Simulation summary

crystal	space group	functional	result
GdBiCr2O8	Imm2	r2SCAN+U	nearest-neighbour Cr–O distance 1.66 Å; nearest-neighbour Bi–O distance 2.31 Å; nearest-neighbour Gd–O distance 2.35 Å
SrLaSi2	Amm2	r2SCAN	d_NN(Si–Si) 2.49 Å; nearest-neighbour La–Si distance 3.18 Å; nearest-neighbour Sr–Si distance 3.21 Å
Rb3LiU3Se8	R-3m	r2SCAN+rVV10	nearest-neighbour U–Se distance 2.82 Å; nearest-neighbour Li–Se distance 2.92 Å; nearest-neighbour Rb–Se distance 3.38 Å
Y3RuPt2	Cmmm	r2SCAN	nearest-neighbour Y–Ru distance 2.95 Å; nearest-neighbour Y–Pt distance 2.98 Å